DFT results

formula & case & functional & remark & thermodynamically stable charge state with E_F at the valence band maximum of amorphous InGaZnO4 [e] & stable defect charge for the Fermi level at the bottom of the conduction band of amorphous InGaZnO4 [e] \\
\hline
C on O's site near the interface of amorphous SiO2 on amorphous InGaZnO4 & 5.4 Å into the amorphous InGaZnO4 from interface 1 & r²SCAN & one site in one model; shallow levels aren't counted; includes a wider rearrangement of the stack; a lower state of another sort isn't counted; its depth differs with its charge & 6 & 4 \\
interstitial O near the a-Al2O3/a-InGaZnO4 interface & 0.5 Å deep in a-InGaZnO4 from interface 2, 1 O + 1 Zn bonded in charge state +2, 1 Al + 2 In + 1 Zn bonded in charge state -2 & TASK & one site in one model; shallow levels aren't counted; includes a wider rearrangement of the stack; its depth differs with its charge & 1 & -2 \\
interstitial O near the a-HfO2/a-InGaZnO4 interface & 3.2 Å into the amorphous HfO2 from interface 2, bonded to 1 Hf + 1 O at charge +2, bonded to 1 Ga + 2 In + 1 Zn at charge -2 & r²SCAN & one site in one model; shallow levels aren't counted; the defect moves or rebonds away from this site; its depth differs with its charge & 0.00 & -2 \\